DFT (r2SCAN) run on Li2Pb2Te3 (P-3m1) (remark: without LO-TO splitting) finished: maximum zone-center phonon frequency (no LO-TO splitting) = 330 cm^-1
r2SCAN+rVV10 run on TlTaCl6 (C2/c, no. 15) (remark: without LO-TO splitting) finished: maximum zone-center phonon frequency (no LO-TO splitting) = 383 cm^-1
DFT (r2SCAN) run on matlockite-type BaIF (P4/nmm, no. 129) (remark: without LO-TO splitting) finished: maximum zone-center phonon frequency (no LO-TO splitting) = 248 cm^-1
r2SCAN+rVV10 run on KVBr6 (Pa-3) (remark: without LO-TO splitting) finished: maximum zone-center phonon frequency (no LO-TO splitting) = 279 cm^-1
r2SCAN+rVV10 run on MgBe2Br6 (C2/m, no. 12) (remark: without LO-TO splitting) finished: maximum zone-center phonon frequency (no LO-TO splitting) = 547 cm^-1
r2SCAN+rVV10 run on TlNbOCl4 (C2, no. 5) (remark: without LO-TO splitting) finished: maximum zone-center phonon frequency (no LO-TO splitting) = 723 cm^-1
DFT (r2SCAN) run on KNa2BeF5 (I4/mcm, no. 140) (remark: without LO-TO splitting) finished: maximum zone-center phonon frequency (no LO-TO splitting) = 859 cm^-1
r2SCAN+rVV10 run on ZnC2N3 (P-1) (remark: without LO-TO splitting) finished: maximum zone-center phonon frequency (no LO-TO splitting) = 2307 cm^-1
DFT (r2SCAN) run on PbLuInS4 (Pnma) (remark: without LO-TO splitting) finished: maximum zone-center phonon frequency (no LO-TO splitting) = 329 cm^-1
r2SCAN+rVV10 run on KSnCl3 (R3c, no. 161) (remark: without LO-TO splitting) finished: maximum zone-center phonon frequency (no LO-TO splitting) = 269 cm^-1
hybrid DFT (HSE06) run on NaBiTi2O6 (R3, no. 146) (remark: without LO-TO splitting) finished: maximum zone-center phonon frequency (no LO-TO splitting) = 841 cm^-1
DFT (r2SCAN) run on AgLuTe2 (P3m1, no. 156) (remark: without LO-TO splitting) finished: maximum zone-center phonon frequency (no LO-TO splitting) = 160 cm^-1
DFT (r2SCAN) run on tetragonal double perovskite Ba2HoTaO6 (remark: without LO-TO splitting) finished: maximum zone-center phonon frequency (no LO-TO splitting) = 822 cm^-1
hybrid DFT (HSE06) run on RbPb2F5 (Immm, no. 71) (remark: without LO-TO splitting) finished: maximum zone-center phonon frequency (no LO-TO splitting) = 381 cm^-1
DFT (r2SCAN) run on BaBr2Cl4 (C2/m, no. 12) (remark: without LO-TO splitting) finished: maximum zone-center phonon frequency (no LO-TO splitting) = 282 cm^-1
DFT (r2SCAN) run on LiAgF4 (I4/mcm, no. 140) (remark: without LO-TO splitting) finished: maximum zone-center phonon frequency (no LO-TO splitting) = 571 cm^-1